HSE06 on r²SCAN geometries gives an O atom (bonded to 2 In and 1 Ga at 1.82 to 2.19 Å) in amorphous In-Ga-Zn oxide (In:Ga:Zn = 1:2:1) (defect-free, quenched sample 8) (remark: such values missed their lab check; a learned potential made the glass) a ¹⁷O C_Q of 5.53 MHz. r2SCAN predicts that a Ga atom (bonded to 4 O; 2.58 Å from the defect) at interstitial H (charge +1; as a hydroxyl; nearest metals Zn at 2.5 Å, Ga at 2.5 Å, Ga at 2.5 Å, Ga at 2.6 Å and Zn at 2.8 Å) in Ga-Zn-O in the amorphous phase (Ga:Zn at. ratio 1:1) (remark: such values missed their lab check; a learned potential made the glass; includes a lasting rearrangement of the glass) has a ⁷¹Ga QCC (C_Q) of 8.9 MHz and a quadrupolar asymmetry of 0.80.